First-principles data

With HSE06, we obtain for a pair made of a chlorine substitutional on oxygen and a carbon substitutional on oxygen in alpha-Al₂O₃ (charge 0, spin 1/2, about C1 symmetry, nucleus: Al with 3 O at 1.76 to 1.87 Å, 1 C at 1.97 Å and 1 Cl at 2.19 Å, 1.97 Å from the atom with the most spin) (remark: the isotropic part lacks core polarization) an aluminum-27 A-tensor principal value closest to zero of 32.5 MHz, a ²⁷Al principal hyperfine constant Aii (middle in magnitude) of 32.8 MHz and a largest-magnitude principal value of the ²⁷Al hyperfine tensor of 47.7 MHz.